cubic GaAs (F$\bar{4}$3m), under isotropic tensile stress; RPBE (remark: not checked against measurements); theoretical strength in hydrostatic tension at the first true-stress peak: 8.30 GPa; mean linear engineering strain at peak stress: 14 %
trigonal SiO$_{2}$ (P3$_{1}$21), α-quartz, under hydrostatic tension; RPBE (remark: not checked against measurements; the crystal gives way abruptly); theoretical strength in hydrostatic tension at the first true-stress peak: 27.1 GPa; mean linear engineering strain at peak stress: 15.2 %
cubic Mo (Im$\bar{3}$m), under isotropic tensile stress; r2SCAN meta-GGA (remark: not checked against measurements; in r2SCAN an instability sets in before the peak); theoretical strength in hydrostatic tension at the first true-stress peak: 45.4 GPa; mean linear engineering strain at peak stress: 16 %; ideal-strength-to-triaxial-modulus ratio σ$_{id}$/(3B): 0.056
tetragonal WSi$_{2}$ (I4/mmm), C11b structure, under hydrostatic tensile stress; RPBE (remark: not checked against measurements; in r2SCAN an instability sets in before the peak); theoretical strength in hydrostatic tension at the first true-stress peak: 32.0 GPa; mean linear engineering strain at peak stress: 12 %
cubic Rh (Fm$\bar{3}$m), under isotropic tensile stress; r2SCAN meta-GGA (remark: not checked against measurements; run without spin, though a magnetic state lies lower at the highest stress; in r2SCAN an instability sets in before the peak); theoretical strength in hydrostatic tension at the first true-stress peak: 38.7 GPa; mean linear engineering strain at peak stress: 12 %; ideal-strength-to-triaxial-modulus ratio σ$_{id}$/(3B): 0.046